We ran DFT-LDA on an SnS-type monolayer of GeSe (at +4% strain along the zigzag axis with the other axis held, relaxed from a polar start) (remark: not checked against measurements; another form is lower than the polar one) and found that its 2D stress along the armchair axis (positive if tensile) is 0.87 N/m and its 2D stress along the zigzag axis (positive if tensile) is 2.19 N/m.
When SnS-type monolayer SnS (+4% in-plane biaxial strain, relaxed starting from a polar phase) is calculated with GGA-PBEsol (remark: not checked against measurements), the 2D stress along the armchair axis (positive if tensile) is 1.44 N/m and the 2D stress along the zigzag axis (positive if tensile) is 2.20 N/m.
When ML SnTe (structure type: SnS) (+1% in-plane biaxial strain, relaxed starting from a polar phase) is calculated with r2SCAN+rVV10 (remark: not checked against measurements), the 2D stress along the armchair axis (positive if tensile) is 0.37 N/m and the 2D stress along the zigzag axis (positive if tensile) is 0.58 N/m.